Computed values

β-gallium(III) oxide (C2/m, No. 12), complex formed by an indium substitutional on gallium and a sulfur substitutional on oxygen (InGa–SO)
functional: DFT-r2SCAN
remark: In_Ga–S_O(+4) may not be converged; S_O(+4) may not be converged; the host may rearrange around S_O(+4)
E$_b$ (In$_\text{Ga}^{0}$ + S$_\text{O}^{4+}$ ⇌ (In$_\text{Ga}$–S$_\text{O}$)$^{4+}$, positive means attraction): -0.16 eV

(110)-oriented Ti$_2$MoSn surface (P4/mmm, No. 123), top layer Ti$_2$MoSn, then Ti$_2$MoSn
functional: DFT-r2SCAN
mean in-plane tensile surface stress: 3.2 N/m

(10$\bar{1}$)-oriented Ti$_4$CN$_3$ surface (P2/c, No. 13), top layer Ti$_4$CN$_3$, then Ti$_4$CN$_3$
functional: DFT-r2SCAN
surface energy per unit area: 1.56 J m-2

ordered Hf$_{0.5}$Zr$_{0.5}$O$_2$ (Pc, No. 7), complex formed by a scandium substitutional on hafnium and a tungsten substitutional on hafnium (ScHf–WHf), an ordered alloy
functional: PBE0
remark: some electrons of Sc_Hf–W_Hf(-4) may be the host's own
(4-/2-) defect level above the top of the valence band: 5.52 eV

(010)-oriented Hg$_2$ZnTe$_3$ surface (Cc, No. 9), top layer HgTe, then HgTe, from the bulk band edges
functional: r2SCAN+rVV10
ionization potential (IP): 5.13 eV

ordered Mg$_{0.5}$Hg$_{0.5}$Se (P$\bar{4}$m2, No. 115)
functional: r2SCAN+rVV10 with HSE06 band edges
p-type doping limit above the VBM: 0.19 eV
E$_C$ − E$_F$ at the n-type dopability limit: -0.34 eV

Y4Ag3Au (P4/mmm), (100) surface, ending in 4 Y over Ag3Au and, on the other side, ending in Ag3Au over 4 Y
functional: DFT-r2SCAN
γ$_{avg}$: 1.31 J m-2
tensile surface stress averaged over both faces and all in-plane directions: 0.7 N/m

(110)-oriented stannite Cu$_2$ZnSiTe$_4$ surface, top layer ZnSiTe$_2$, then Cu$_2$Te$_2$, from the bulk band edges
functional: DFT-HSE06
ionization potential (IP): 5.14 eV

(112)-oriented Ba$_3$TiO$_5$ surface (I4/mcm, No. 140), top layer half a plane of Ba, then O, from the bulk band edges
functional: DFT-r2SCAN
electron affinity (EA): -0.59 eV

barium tungstate (BaWO$_4$) (P2$_1$/c, No. 14), tantalum substitutional on tungsten (TaW), site 4e at 0.01 0.16 0.42
functional: r2SCAN with HSE06 band edges
remark: further charges may be stable
luminescence band width at 300 K for capture of an electron by the defect with charge 0: 0.70 eV

yttrium oxytungstate (Y$_2$WO$_6$) (P2$_1$2$_1$2$_1$, No. 19), (010) slab, top layer half a plane of Y, then 4 O, 3 O, YO, Y, 3 O, W$_2$O, W$_2$O, 3 O, Y, YO, 3 O, 4 O, 4 Y and 4 O
functional: DFT-r2SCAN
position of filled surface states above the valence band edge: 0.28 eV
mean in-plane tensile surface stress: -0.6 N/m

ScNb$_x$Ta$_{1-x}$O$_4$ (x = 0.25) (P2/c, No. 13), configurationally random alloy
functional: DFT-HSE06
calculated SOC-corrected band gap: 5.41 eV
calculated bowing constant of the band gap: 1.36 eV

(100)-oriented low-temperature germanium(IV) sulfide surface (Fdd2, No. 43), top layer half a plane of Ge, then S, from the bulk band edges
functional: DFT-HSE06
ionization potential (IP): 7.27 eV

(001)-oriented La$_4$Mg$_7$Ge$_6$ surface (C2/m, No. 12), top layer Mg, then LaMg and, on the other side, top layer LaMg, then Ge
functional: DFT-r2SCAN
γ$_{avg}$: 0.93 J m-2
tensile surface stress averaged over both faces and all in-plane directions: 1.1 N/m

dichromium phosphide (Cr$_2$P) (P$\bar{6}$2m, No. 189)
functional: DFT-r2SCAN
E$_f$: -0.41 eV per atom

Ge(TeO$_3$)$_2$ (P2$_1$/c, No. 14), chromium substitutional on tellurium (CrTe)
functional: r2SCAN with HSE06 band edges
number of unpaired electrons (q = +2): 0.00
number of unpaired electrons (q = +1): 1
number of unpaired electrons (q = 0): 2
number of unpaired electrons (q = -1): 3
number of unpaired electrons (q = -2): 4